Calculated properties

Crystal	Space group	System	Theory	Remark	Near-Fermi-level density of states (DOS, window half-width ≈ 0.2 eV) [states/eV per atom]
TiNbV	P4/nmm, #129	(1 1 0) facet, t$_{film}$ = 4.5 Å	DFT-r2SCAN	-	1.570
AuSn$_{5}$Sb$_{4}$	I4/mmm, #139	(1 0 0) facet, t$_{film}$ = 8.5 Å	DFT-r2SCAN	doubtful	0.404
YCu$_{4}$Zn$_{2}$	I4/mmm, #139	(1 0 1) facet, t$_{film}$ = 7.8 Å	DFT-HSE06	-	0.468
Y$_{5}$GeTe$_{4}$	I4/m, #87	(0 0 1) facet, t$_{film}$ = 9.0 Å	DFT-r2SCAN	-	0.447